DFT results

- C10H16Br6In2P2 (Pm): r2SCAN+rVV10 electron density of states mass 2.6 m_e, effective density of conduction states at 300 K 1e+20 per cm³, distance to the next conduction band 0.28 eV, hole mass 8.2 m_e, hole density of states mass 8.9 m_e, effective density of valence states at 300 K 6.6e+20 per cm³